- Zr2WSi2 (P4/mbm), (100) surface, ending in Zr over Si: r2SCAN meta-GGA γ_surf 2.65 J/m2
- YAlGe (Cmcm), (010) surface, terminated by half a layer of Al over Ge: r2SCAN meta-GGA γ_surf 1.33 J/m2
- dimolybdenum carbide (Pnnm), (101) surface, terminated by Mo over C: r2SCAN meta-GGA γ_surf 2.54 J/m2
- SrP7 (P21/c), (10-1) surface, terminated by Sr over P: r2SCAN meta-GGA γ_surf 0.67 J/m2
- BaSnS3 (Pnma), (112) surface, terminated by 2 S over 2 S and Sn: r2SCAN+rVV10 γ_surf 0.57 J/m2
- wurtzite magnesium telluride, (10-10) surface, terminated by MgTe over MgTe: r2SCAN+rVV10 γ_surf 0.43 J/m2
- BaCoP2O7 (P-1), (001) surface, terminated by BaO over PO2: r2SCAN+U γ_surf 0.71 J/m2
- wurtzite-stannite copper cadmium germanium sulfide, (120) surface, terminated by Ge over CuS: r2SCAN meta-GGA γ_surf 0.49 J/m2
- Hf3ZrO8 (P-1), (102) surface, terminated by 4 O over 2 O: r2SCAN meta-GGA γ_surf 1.58 J/m2
- LaGaN (R-3m), (0001) surface, ending in N over La: r2SCAN meta-GGA γ_surf 1.03 J/m2
- Ba3AgUS6 (R-3c), (01-12) surface, ending in half a plane of BaAg over S: r2SCAN+rVV10 γ_surf 0.68 J/m2
- USb2O6 (C2/m), (101) surface, terminated by O (out of SbO2) over O, SbO (out of SbO2) and U: r2SCAN+rVV10 γ_surf 0.65 J/m2